Computed values

Calculations on the K$_{Ba}$ defect in PtBaSi$_3$ (No. 107) (1-in-5 replacement) with DFT (r2SCAN) yield an electronic density of states near the Fermi level (within about 0.4 eV) of 0.314 states/eV per atom. Calculations on the B$_{Si}$ defect in TiMg$_2$SiO$_6$ (No. 146) (1-in-4 replacement) with DFT (PBEsol) yield a substitution energy of 3.78 eV. Calculations on the I$_{Se}$ defect (site 2 of 2) in ordered HfS$_{0.5}$SeTe$_{0.5}$ (No. 156) (12.5% I doping) with r²SCAN+D3(BJ) yield an a-axis length of 3.771 angstrom, a c of 12.77 angstrom, a doped-site bond distance d$_{avg}$, averaged over the 3 nearest neighbours of 2.939 angstrom and a relative variation of the volume per atom of 1.537 %. Calculations on AgLaSb$_2$ (No. 129) with DFT (r2SCAN) yield an electronic density of states near the Fermi level (within about 0.4 eV) of 0.251 states/eV per atom. Calculations on vanadium substituting for Mo in beta-MoSi$_2$ (16.7% V doping) with HSEsol yield a calculated gap between the highest occupied and lowest unoccupied levels of 0.000 eV and a highest spin moment of any atom of 0.578 μ_B. With DFT (PBE), we obtain for TaTiS$_2$(100) surface (No. 44) (d$_{slab}$ = 8.2 Å) an electronic density of states near the Fermi level (within about 0.2 eV) of 0.815 states/eV per atom. Calculations on Sn$_2$Si$_4$C$_5$Ge (No. 8) with DFT (PBEsol) yield a formation enthalpy of 0.39 eV/atom. Calculations on the neutral V$_{In}$ defect (site 2 of 3) in ordered In$_{1.5}$Ga$_{0.5}$O$_3$ (No. 146) (supercell size: 40 atoms) with DFT (PBEsol) yield a net μ$_{spin}$ per cell of 2.999 μ_B and a highest spin moment of any atom of 0.408 μ_B. Calculations on the (11-20) surface of NaNbO3 (R3c) (5.5 Å film) with DFT (PBE) yield an electron affinity of 2.41 eV. Calculations on alpha-quartz SiO$_2$(0001) surface (d$_{slab}$ = 10.9 Å) with HSE06@PBE yield an ionization potential (IP) of 9.72 eV. In experiments on SiO2 (amorphous), the ionisation energy is 9.4 eV. With DFT (r2SCAN), we obtain for anatase IrO$_2$(110) surface (No. 141) (d$_{slab}$ = 8.2 Å) an electron work function of 6.32 eV. Calculations on Co$_3$Mn (No. 47) with DFT (PBE) yield a formation enthalpy of 0.09 eV/atom. Calculations on ordered Mg$_{0.4}$Cd$_{0.4}$Zn$_{0.2}$S$_{0.6}$Se$_{0.4}$ (No. 1) with PET-OMat-S (machine-learned potential) yield a mean atomic volume of 25.0 Å³/atom. With DFT (PBE), we obtain for GaScMgO$_4$(11$\bar{2}$0) surface (No. 160) (d$_{slab}$ = 8.2 Å) (remark: doubtful: it includes the strain energy of another functional's geometry) an E$_{surf}$ of 1.11 J/m^2. With DFT (PBEsol), we obtain for Y$_2$O$_3$(0001) surface (No. 167) (d$_{slab}$ = 5.0 Å) an E$_{surf}$ of 1.42 J/m^2. Experiment gives Y2O3 (cubic, Ia-3) a mean surface energy of 1.66 J/m² (surface enthalpy). Calculations on the neutral V$_{Te}$ defect (site 6 of 6) in ordered W$_{0.5}$Mo$_{0.5}$Se$_{0.5}$Te$_{1.5}$ (No. 8) (supercell size: 24 atoms) with rev-vdW-DF2 yield an average outward relaxation of the first-neighbor shell around the defect of -0.062 angstrom and a maximum host-atom displacement of 0.091 angstrom.